InGaZnO4 in the amorphous phase, H atom (neighbours In at 1.75 Å (which has 4 O), Zn at 1.99 Å (3 O); nearest O at 2.54 and 2.60 Å) at an O vacancy holding one H (charge -1; as H on metal; the missing O was bonded to 3 In and 1 Zn; nearest metals Zn at 1.6 Å, In at 2.0 Å, In at 2.3 Å, In at 2.5 Å and Ga at 3.6 Å)
functional: LAK on r²SCAN geometries
remark: such values missed their lab check, which had only other elements; a learned potential made the glass; metals trap two of the electrons, and in HSE06 such forms are almost never as stable as charge +1
C_Q(²H): 0.055 MHz
ηQ: 0.18